Computed values

* Zr2Hf3S4Se6, antimony on the hafnium site (next to 6 Se) in a sheet, 1 in 6: r2SCAN meta-GGA ΔE_sub 4.46 eV
* V5S4 (I4/m), Pd substituting for V (7-fold site), 1 in 15: DFT (PBEsol) ΔE_sub 1.78 eV
* trigonal Mg3RhPt2 intermetallic (#164), zinc on the magnesium site (next to 4 Pt and 4 Rh), 1 in 24: r2SCAN meta-GGA ΔE_sub 0.34 eV
* tetragonal zinc selenide (ZnSe) (#136), antimony on the selenium site, 1 in 16: r2SCAN+SOC (remark: doubtful: it includes the strain energy of another functional's geometry) ΔE_sub 2.75 eV
* trigonal AuAcAsH (#156), lead on the gold site, 1 in 8: MS0 (remark: doubtful: it includes the strain energy of another functional's geometry) ΔE_sub 2.71 eV
* zircon-type VLuO4, sulfur on the oxygen site, 1 in 24: DFT (PBEsol) ΔE_sub 3.95 eV
* stannite Cu2ZnSiTe4 (I-42m), Ti substituting for Zn, 1 in 5: vdW-DF2 (remark: doubtful: it includes the strain energy of another functional's geometry) ΔE_sub 0.28 eV
* monoclinic calcium scandium molybdenum oxide (Ca2ScMoO6) (#12), tantalum on the molybdenum site, 1 in 4: r2SCAN+D3(BJ) (remark: doubtful: it includes the strain energy of another functional's geometry) ΔE_sub -4.06 eV